HSE06+BSE gives tetragonal XeF₂ (xenon difluoride) (space group I4/mmm) (under an applied pressure of 8 GPa) a ground-state direct-exciton binding energy of 1.671 eV.
HSE06+BSE gives rhombohedral KCN (potassium cyanide) (space group R3m) (under an applied pressure of 20 GPa) a ground-state direct-exciton binding energy of 1.748 eV, an optical gap (lowest bright exciton) of 5.356 eV and a n(589 nm) with excitonic effects of 1.842. Experiment gives KCN (cubic, Fm-3m) at ambient pressure a refractive index of 1.41 (at 589 nm).